| formula | space group | system | theory | remark | result |
|---|---|---|---|---|---|
| Ga2Mg3O6 | No. 160 | (0001) plane strained biaxially by -2.4% | MACE-MPA-0 (machine-learned potential) | - | energy difference ΔE with respect to the unstrained lattice 12.38 meV/atom; ⟨σ∥⟩ (tension positive) -7.476 GPa |
| MgSnO2 | I4mm | +0.5% biaxial strain in the (100) plane | rVV10 | - | energy difference ΔE with respect to the unstrained lattice 0.129 meV/atom; ⟨σ∥⟩ (tension positive) 0.235 GPa |
| Pd2PtMg | No. 123 | (001) plane strained biaxially by -2% | HSE12s | doubtful | energy difference ΔE with respect to the unstrained lattice 5.229 meV/atom |
| rock-salt CaO | No. 225 | [110] axis strained uniaxially by +0.8% | r²SCAN | - | energy difference ΔE with respect to the unstrained lattice 0.536 meV/atom; longitudinal stress in uniaxial tension (+) or compression (−) 1.553 GPa |
| TiWCu | P4/nmm | +1.2% biaxial strain in the (110) plane | EAM (force field) | - | energy difference ΔE with respect to the unstrained lattice 3.712 meV/atom; ⟨σ∥⟩ (tension positive) 3.083 GPa |
| SnSi7 | No. 146 | (0001) plane strained biaxially by +1.5% | r²SCAN | - | energy difference ΔE with respect to the unstrained lattice 4.471 meV/atom; ⟨σ∥⟩ (tension positive) 2.281 GPa |
| zinc-blende SiGe | - | (110) plane strained biaxially by +1.2% | PET-MAD-S 1.6 (machine-learned potential) | - | energy difference ΔE with respect to the unstrained lattice 3.043 meV/atom; ⟨σ∥⟩ (tension positive) 1.917 GPa |
| Au4Ti | No. 87 | (110) biaxial strain, ε∥ = +2.4%, ε⊥ = 0 | r²SCAN+D3(BJ)-ATM | - | energy difference ΔE with respect to the unstrained lattice 20.45 meV/atom; ⟨σ∥⟩ (tension positive) 7.561 GPa |
| Cu2ZnSnSe4 | I-42m | -2.4% uniaxial strain along [110] | PET-OMAD-S (machine-learned potential) | - | energy difference ΔE with respect to the unstrained lattice 2.767 meV/atom; longitudinal stress in uniaxial tension (+) or compression (−) -1.632 GPa |
| Mg5S3Se2 | No. 8 | (001) plane strained biaxially by -1.2% | GGA-PBEsol | - | energy difference ΔE with respect to the unstrained lattice 1.314 meV/atom; ⟨σ∥⟩ (tension positive) -0.738 GPa |
| MgCaBaTe3 | No. 63 | (100) biaxial strain, ε∥ = +3%, ε⊥ = 0 | r²SCAN | - | energy difference ΔE with respect to the unstrained lattice 9.792 meV/atom; ⟨σ∥⟩ (tension positive) 1.363 GPa |
| Ca3MgSr2Ba6 | No. 44 | [100] axis strained uniaxially by +0.75% | HSE | - | energy difference ΔE with respect to the unstrained lattice 0.121 meV/atom; longitudinal stress in uniaxial tension (+) or compression (−) 0.096 GPa |